Computed values

compound & symmetry & functional & calculated bandgap [eV] \\
\hline
CaO2 & Immm & DD-RSH-CAM & 6.6 \\
Ni$_5$Ga$_3$ & Pmm2 & r2SCAN meta-GGA & 0.0 \\
RbAgTiF6 & P312 & HSE06 hybrid DFT & 4.7 \\
Sr2Ca & P-3m1 & r2SCAN+rVV10 & 0.0 \\